Computed values

1. 3R-MoSe2 [R3m, no. 160], atomically thin sheet, 5 layers: PBE+D3(BJ) cleavage energy 0.57 J/m^2
2. ordered Ta0.5Nb0.5N(0 1 0) [Pmm2, no. 25], 7.3 Å film: PBEsol surface formation energy 3.34 J/m^2